First-principles data

- Cs7Fe4F15 in P21/c: r2SCAN+U CBM effective mass 0.53 m_0